DFT results

Crystal & Space group & Method & Remark & Result \\
\hline
SrMnPtO6 & P312 & DFT-r2SCAN & - & electric field gradient (EFG) V$_{zz}$ at strontium nuclei -3.43 ×10²¹ V/m²; EFG asymmetry parameter η at the Sr site 0.00; magnitude of the Sr quadrupole coupling constant 25.3 MHz; position of the highest-frequency peak in the strontium NQR spectrum 4.22 MHz; electric field gradient (EFG) V$_{zz}$ at manganese nuclei 0.67 ×10²¹ V/m²; EFG asymmetry parameter η at the Mn site 0.00 \\
Y$_{5}$Mg$_{2}$Ni$_{2}$ & Cmce, No. 64 & DFT-r2SCAN & - & average Bader charge of Y 1.15 e; average Bader charge of Mg -0.87 e; average Bader charge of Ni -2.01 e \\
La5N4F & Immm & DFT-r2SCAN & - & dip position in the reflection spectrum 660 nm; reflectance at the dip 4 % \\
Ca$_{6}$PbO$_{8}$ & Fm$\bar{3}$m, No. 225 & DFT-r2SCAN & - & mean Ca Bader volume 11.9 Å³; mean Pb Bader volume 13.8 Å³; mean O Bader volume 16.8 Å³ \\
Ag$_{2}$MgSbSe$_{4}$ & I$\bar{4}$, No. 82 & DFT-HSE06 & - & calculated band gap 0.00 eV \\
MnPdIrO$_{6}$ & P$\bar{3}$1c, No. 163 & r²SCAN+U & - & magnitude of the Mn spin magnetic moment with spin-orbit coupling 3.84 Bohr magnetons; magnitude of the Ir spin magnetic moment with spin-orbit coupling 0.80 Bohr magnetons; magnitude of the O spin magnetic moment with spin-orbit coupling 0.16 Bohr magnetons; total spin magnetic moment with spin-orbit coupling 2.18 μB per formula unit \\
C$_{12}$H$_{16}$N$_{2}$O$_{5}$ & P$\bar{1}$, No. 2 & r²SCAN+rVV10 & - & electron occupation of the 2p subshell per nitrogen atom 3.9; normalized first moment of the occupied N 2p projected density of states about the VBM -4.93 eV \\
RbNa$_{2}$Fe$_{3}$(P$_{2}$O$_{7}$)$_{2}$Cl & C2/c, No. 15 & DFT-HSE06 & - & calculated band gap 4.20 eV \\
ScMn$_{2}$Ga$_{4}$ & I4/mmm, No. 139 & DFT-r2SCAN & - & bulk modulus 92 GPa \\
UCo$_{5}$ & R$\bar{3}$m, No. 166 & DFT-r2SCAN & elastically unstable & crystal density 11.2 g/cm³ \\
ordered BaIn$_{2}$Ga$_{0.5}$Al$_{1.5}$ & P$\bar{4}$m2, No. 115 & DFT-r2SCAN & - & calculated band gap 0.00 eV \\
ScHf2NbCo8 & R3m & DFT-r2SCAN & - & total DOS at the Fermi energy calculated with SOC 0.69 per eV per atom; E$_{coh}$ (SOC) 5.16 eV/atom \\
K$_{3}$Na$_{3}$ScBr$_{8}$ & R$\bar{3}$m, No. 166 & r²SCAN+rVV10 & - & magnetization M 0.07 Bohr magnetons per atom \\
Sr$_{3}$GdRhO$_{6}$ & R$\bar{3}$c, No. 167 & DFT-HSE06 & - & calculated band gap 3.90 eV \\
Ca$_{5}$GaBr$_{5}$ & C2/m, No. 12 & r²SCAN+rVV10 shifted to the HSE06 gap & - & RI at 589 nm (close to the ab-plane normal) 2.58; refractive index n$_{b}$ at 589 nm 2.54; real part of the refractive index at 589 nm with the electric field 7° off the a axis 2.56 \\
Ag$_{2}$AuSb & P4/mmm, No. 123 & DFT-r2SCAN & - & interband imaginary permittivity ε″ at 3 eV 9.3; interband imaginary permittivity ε″ at 5 eV 5.6 \\